* bare Cu(111) surface, HfCl4 adsorbed on a full inhibitor layer of iodoethane (bound by EtI → C2H5* + I*; 2.7 per nm²), less one molecule per cell,, 1.48 nm² cell: r2SCAN+rVV10 (remark: not checked against measurements) non-dissociative adsorption energy (negative if bound) -1.37 eV
* methylated amorphous SiO2 with 2.8 Si-CH3/nm² and 1.4 OH/nm² (model of SiOCH), pentakis(dimethylamido)tantalum adsorbed on a full inhibitor layer of (dimethylamino)trimethylsilane (bound by SiMe3(NMe2) + H* → SiC3H9* + C2H7N; 0.7 per nm²), 1.45 nm² cell: optB88-vdW//r2SCAN+rVV10 (remark: not checked against measurements; one patch of a glass that a learned potential made; the slab may have a lower form) non-dissociative adsorption energy (negative if bound) -1.11 eV